r2SCAN+U predicts that FeGaF₆ (R3̄) has an rms vibrational amplitude of iron in the c direction at 298 K of 0.070 Å, a √⟨u_⊥c²⟩ of Fe at 298 K of 0.074 Å, an rms vibrational amplitude of gallium in the c direction at 298 K of 0.070 Å, a √⟨u_⊥c²⟩ of Ga at 298 K of 0.074 Å, an rms vibrational amplitude of fluorine in the c direction at 298 K of 0.104 Å and a √⟨u_⊥c²⟩ of F at 298 K of 0.101 Å.

r²SCAN gives K₂Al₂Si₃O₁₀ (Fdd2) an rms displacement of Si along the a axis at 298 K of 0.094 Å, an rms displacement of Si along the b axis at 298 K of 0.091 Å, an rms vibrational amplitude of silicon in the c direction at 298 K of 0.087 Å, an rms displacement of O along the a axis at 298 K of 0.129 Å, an rms displacement of O along the b axis at 298 K of 0.119 Å and an rms vibrational amplitude of oxygen in the c direction at 298 K of 0.124 Å.

r2SCAN+rVV10 gives K₂SrCeSe₄ (P2/m) an rms displacement of Ce along the a axis at 298 K of 0.089 Å, an rms displacement of Ce along the b axis at 298 K of 0.084 Å, an rms vibrational amplitude of cerium in the c direction at 298 K of 0.098 Å, an rms displacement of Se along the a axis at 298 K of 0.105 Å, an rms displacement of Se along the b axis at 298 K of 0.104 Å and an rms vibrational amplitude of selenium in the c direction at 298 K of 0.107 Å.

r²SCAN predicts that Sc2O2(SeO3) (P21/c) has an rms displacement of O along the a axis at 298 K of 0.093 Å, an rms displacement of O along the b axis at 298 K of 0.101 Å and an rms vibrational amplitude of oxygen in the c direction at 298 K of 0.090 Å.